Formula	Space group	Method	Calculated direct gap E$_{g}$^dir [eV]
alpha-iron(III) fluoride	-	HSE	5.46
Rb2NaAu3As2	R-3m	r2SCAN+rVV10	0.99
BiIn$_{2}$Te$_{2}$	No. 164	HSE	0.43
InGeI$_{3}$	No. 62	HSE	2.56